Calculations on hexagonal BN in P63/mmc, #194 (layered hexagonal polymorph under tensile loading along [10-10], other stresses relaxed) with rev-vdW-DF2 (remark: the same calculation in r2SCAN+rVV10 missed its lab check) yield an ideal tensile strength (first peak of the true stress) of 87.0 GPa.
With PBEsol, we obtain for an ordered alloy with Ag on 1 of 16 Mo sites in Mo in Im-3m, #229 (neutral Mo15Ag supercell, space group Pm-3m, uniaxial tension along [100], transverse stresses relaxed) (remark: not checked against measurements; earlier instabilities weren't tested) an ideal tensile strength (first peak of the true stress) of 21.9 GPa, an engineering tensile strain at the peak stress of 11.2 % and a change in the ideal tensile strength from the pure host's of -27.4 %.
With PBEsol, we obtain for an ordered alloy with Zr on 1 of 16 Cu sites in Cu in Fm-3m, #225 (Cu15Zr, no net charge, symmetry Fmmm, stretched along [110], other stresses zero) (remark: not checked against measurements; earlier instabilities weren't tested) an ideal tensile strength (first peak of the true stress) of 3.77 GPa, an engineering tensile strain at the peak stress of 6.2 % and a change in the ideal tensile strength from the pure host's of -33.5 %.
Calculations on tetragonal NbP in I41md, #109 (NbAs structure, under uniaxial tensile stress along [001]) with PBEsol (remark: the same calculation in r2SCAN missed its lab check) yield an ideal tensile strength (first peak of the true stress) of 37.3 GPa.